DFT results

TiN(001)/a-HfO2/TiN(001) stack with 5.2 extra O atoms per nm², Hf atom (bonded to 6 O at 2.03 to 2.38 Å and 1 Cl at 2.64 Å; bonded to the added Cl; 3.5 Å into the amorphous HfO2 from the electrode's outer plane) at interstitial Cl (2.3 Å into the amorphous HfO2 from the electrode's outer plane) in a stack
functional: PBEsol ΔSCF on r²SCAN geometries
remark: atoms' shifts narrowly missed their lab check; one small model of the interface; the stack has a lower, rebuilt form; includes a wider rearrangement of the stack; the shift's zero is unsure by a few tenths of an eV; the frozen core made Hf's shifts 21% too large in test molecules
Hf 4f core-level shift (CLS) referenced to the average binding energy 3 to 5.5 Å from the metal in amorphous HfO2 with the defect absent: 0.20 eV
initial-state contribution to the Hf 4f core-level shift relative to the average line 3 to 5.5 Å from the metal in defect-free amorphous HfO2: 0.34 eV
Hf 4f final-state shift relative to the mean line of defect-free amorphous HfO2 between 3 and 5.5 Å from the metal: -0.14 eV

monoclinic HfO2, Zr substituting for Hf complexed with an O-site vacancy (Zr_Hf–V_O), charge +2, on the O site with 3 Hf at 2.04 to 2.14 Å, atom: Hf with 6 O at 2.02 to 2.15 Å, 2.3 Å from the defect
functional: r²SCAN ΔSCF
remark: such values missed their lab check, which had only other elements; the frozen core may make Hf's shifts 10 to 20% too large
Hf 4f BE shift vs. pristine crystal: 0.55 eV
initial-state term of ΔE_B(Hf 4f) (defective minus perfect crystal): 0.52 eV
core-hole screening component of the hafnium 4f XPS chemical shift vs. the defect-free crystal: 0.03 eV

o-Hf0.5Zr0.5O2(100) on a-SiO2, Hf atom (bonded to 7 O at 1.94 to 2.53 Å and 1 H at 2.01 Å; bonded to the added H; 1.5 Å into the orthorhombic Hf0.5Zr0.5O2 from the interface) at interstitial H (charge -1; 3.4 Å into the orthorhombic Hf0.5Zr0.5O2 from the interface) in a stack
functional: HSE06 ΔSCF
remark: atoms' shifts narrowly missed their lab check; one small model of the interface; the alloy is an ordered stand-in; the frozen core made Hf's shifts 21% too large in test molecules
core-level Hf 4f binding-energy shift (relative to the mean line inside the orthorhombic Hf0.5Zr0.5O2 without the defect): -0.55 eV

monoclinic HfO2(001) film on an amorphous SiO2 substrate, Hf atom (bonded to 2 H at 1.92 to 2.00 Å and 6 O at 2.09 to 2.57 Å; bonded to the added H; 1.3 Å into the monoclinic HfO2 from the interface) at an O vacancy with added 2 H (charge -2; 1.2 Å into the monoclinic HfO2 from the interface) in a stack
functional: PBEsol ΔSCF on HSE06 geometries
remark: atoms' shifts narrowly missed their lab check; one small model of the interface; the frozen core made Hf's shifts 21% too large in test molecules
Hf 4f core-level shift relative to the same atom in the defect-free structure: -2.19 eV
initial-state contribution to the Hf 4f core-level shift relative to the same atom without the defect: -1.38 eV
final-state component of the Hf 4f CLS vs. the same atom in the defect-free cell: -0.81 eV

all-amorphous HfO2-on-Al2O3 stack, Hf atom (bonded to 5 O at 1.91 to 2.13 Å; 2.5 Å from the defect's centre; 0.5 Å into the amorphous HfO2 from the interface) at an O vacancy (charge +2; 1.9 Å into the amorphous Al2O3 from the interface) in a stack
functional: PBEsol ΔSCF on HSE06 geometries
remark: atoms' shifts narrowly missed their lab check; one small model of the interface; includes a wider rearrangement of the stack; the frozen core made Hf's shifts 21% too large in test molecules
Hf 4f core-level shift relative to the same atom in the defect-free structure: 0.37 eV
initial-state contribution to the Hf 4f core-level shift relative to the same atom without the defect: 0.33 eV
final-state component of the Hf 4f CLS vs. the same atom in the defect-free cell: 0.04 eV

ordered Hf0.5Zr0.5O2 (Pc, no. 7), Hf-site vacancy complexed with H at an interstitial site (V_Hf–H_i), polar orthorhombic phase, Hf and Zr in alternate (001) planes, charge -1, atom: Hf with 6 O at 2.00 to 2.24 Å, 3.8 Å from the defect
functional: PBEsol ΔSCF on r²SCAN geometries
remark: such values missed their lab check, which had only other elements; the frozen core may make Hf's shifts 10 to 20% too large
Hf 4f BE shift vs. pristine crystal: -0.02 eV